DFT results

At the HSE06 hybrid DFT level, Ge3Se5Sn3Te [P4mm] ((001)-plane biaxial strain: -0.8%) shows a strain perpendicular to the (001) plane of 0.158 %.